## rhombohedral perovskite mercury titanate (space group R-3c, no. 167)
r2SCAN results
magnetic moment: 0.0 μB per atom

## neodymium nickel lead antimonide (Nd2NiPbSb) (space group Pmm2, no. 25)
PBE results
remark: 4f moments left out
magnetic moment: 0.0 μB per atom

## AsLa2O2 (space group Cmce, no. 64)
r2SCAN results
magnetic moment: 0.0 μB per atom

## K3AlH6 (space group P21/c)
r2SCAN results
magnetic moment: 0.0 μB per atom

## LiAgO2 (space group P21/c)
r²SCAN+rVV10 results
magnetic moment: 0.0 μB per atom

## L10 NiZn
PBE results
magnetic moment: 0.0 μB per atom

## strontium cobalt niobium oxide (Sr4CoNbO8) (space group Cmmm, no. 65)
r²SCAN+U results
magnetic moment: 0.0 μB per atom

## cesium cadmium oxide (Cs10Cd2O7) (space group P-1, no. 2)
PBE results
magnetic moment: 0.0 μB per atom

## GaH2O4Sc (space group Pm, no. 6)
r2SCAN results
magnetic moment: 0.0 μB per atom

## Ta4Nb2Hg3C3 (space group P-3m1)
r2SCAN results
magnetic moment: 0.0 μB per atom

## GeHgS4Zn (space group I-4, no. 82)
r²SCAN+rVV10 results
magnetic moment: 0.0 μB per atom

## potassium lead bismuth fluoride (KPbBiF6) (space group Cmcm, no. 63)
r²SCANh results
magnetic moment: 0.0 μB per atom

## AcPdBi intermetallic (space group P6_3/mmc, no. 194)
r2SCAN results
magnetic moment: 0.0 μB per atom

## Ge4O14Pb3SnZn (space group C2, no. 5)
PBEsol results
magnetic moment: 0.0 μB per atom

## molybdenum arsenide (Mo2As3) (space group C2/m, no. 12)
r2SCAN results
magnetic moment: 0.0 μB per atom

## δ-Ni2Al3 (space group P-3m1)
r2SCAN results
magnetic moment: 0.0 μB per atom

## BiCaClO2 (space group R-3m, no. 166)
r²SCAN+rVV10 results
magnetic moment: 0.0 μB per atom

## lanthanum bismuthide (LaBi) (space group Fm-3m, no. 225)
r²SCAN+rVV10 results
magnetic moment: 0.0 μB per atom

## Ho3Ir3Ga8 (space group Immm)
r2SCAN results
remark: 4f moments left out
magnetic moment: 0.0 μB per atom

## PaIrSi3 (space group I4mm)
r2SCAN results
magnetic moment: 0.1 μB per atom

## actinium gallium germanide (AcGaGe) (space group Imma, no. 74)
PBEsol results
magnetic moment: 0.0 μB per atom

## magnesium cadmium chloride (MgCd3Cl8) (space group R-3m, no. 166)
r²SCAN+rVV10 results
magnetic moment: 0.0 μB per atom

## chromium oxyhydroxide (CrO(OH)) (space group Cmc2_1, no. 36)
r²SCAN+U+rVV10 results
magnetic moment: 0.0 μB per atom

## hafnium thallium boride (Hf2Tl2B) (space group P-3m1, no. 164)
r2SCAN results
magnetic moment: 0.0 μB per atom

## cesium gadolinium oxide (CsGdO2) (space group P6_3/mmc, no. 194)
r2SCAN results
magnetic moment: 0.0 μB per atom

## magnesium cadmium iodide (MgCd2I6) (space group P-31m, no. 162)
r²SCAN+rVV10 results
magnetic moment: 0.0 μB per atom

## Ta4NbC4H (space group I4/m, no. 87)
r2SCAN results
magnetic moment: 0.0 μB per atom

## lutetium copper indium oxide (LuCu2InO4) (space group P-6m2, no. 187)
r2SCAN results
magnetic moment: 0.0 μB per atom

## indium aluminum nitride (InAl3N4) (space group Pmn2_1, no. 31)
r2SCAN results
magnetic moment: 0.0 μB per atom

## Lu5Pt3 intermetallic (space group P6_3/mcm, no. 193)
r2SCAN results
magnetic moment: 0.0 μB per atom

## C4ClLa3 (space group Immm, no. 71)
r²SCAN+rVV10 results
magnetic moment: 0.0 μB per atom

## rubidium barium bismuth fluoride (RbBaBiF6) (space group P-6, no. 174)
r2SCAN results
magnetic moment: 0.0 μB per atom